Simulation summary

At the TPSS level, anatase-type SnO2 (remark: doubtful: it includes the strain energy of another functional's geometry) shows an energy relative to the Pbcn phase of 50.89 meV atom⁻¹.